Computed values

SrBa3Ge2O6 (P-3m1) (-2% biaxial strain in the (10-10) plane) was studied in rMS-RPBEl, where its calculated smallest valence-to-conduction band gap at the same k-point equals 2.623 eV.
Experiment gives unstrained CdTe (zincblende, F-43m) a band gap of 1.56 eV (300 K). CdTe (P42/mnm) (+3.38% shear strain between [001] and [110]) was studied in DD-RSH-CAM, where its calculated smallest valence-to-conduction band gap at the same k-point equals 1.663 eV.
Experimentally, Cd0.75Hg0.25Te (alloy, F-43m) has an optical gap of 1.03 eV (film, electrodeposited, annealed at 300 C, optical absorption). Within DFT-HSE06, HgCd3Te4 (Fmm2) (+1.5% uniaxial strain along [110], other dimensions held) is found to have a calculated smallest valence-to-conduction band gap at the same k-point of 1.008 eV and a harmonic average of the effective mass of holes over crystal directions of 0.184 m_0.
Within DSH, ZnMgSrF6 (P312) (-1% biaxial strain in the (0001) plane) is found to have a calculated smallest valence-to-conduction band gap at the same k-point of 11.96 eV.
Within DFT (LDA), C28H20N2O4 (C2/c) (at 3 GPa) is found to have a calculated smallest valence-to-conduction band gap at the same k-point of 1.218 eV.
Within SOGGA11-X, AgCuSiSSe2 (P21) is found to have a calculated smallest valence-to-conduction band gap at the same k-point of 4.213 eV and a 50th-percentile optical transition energy of 8.235 eV.
MgGaF5 (C2/c) (-3.6% biaxial strain in the (100) plane) was studied in DFT-PBEsol, where its calculated smallest valence-to-conduction band gap at the same k-point equals 5.538 eV.
SnAu6Rb2Si (R3m) was studied in LAK, where its calculated smallest valence-to-conduction band gap at the same k-point equals 0.268 eV.